Computed values

r²SCAN on HSE06 geometries predicts that the Nb_Hf-La_Hf complex in baddeleyite-type hafnia (charge +2, spin 1, about C1 symmetry, nucleus: Hf with 7 O at 2.02 to 2.51 Å, 6.39 Å from the atom with the most spin) (remark: the isotropic part lacks core polarization) has an A_iso(¹⁷⁷Hf) of -9.09 MHz and a dipolar ¹⁷⁷Hf hyperfine coupling constant T (A∥ = a_iso + 2T) of -0.40 MHz.